Computed values

Task: estimate the r2SCAN+D3(BJ) result for a two-dimensional crystal of AuBr [P4₂/ncm] (thickness of 2 layers).
Answer: effective mass of electrons 0.82 m0

Q: What does WC give for RbNaO₂ [Pmmn]?
A: The effective mass of electrons is 0.91 m0.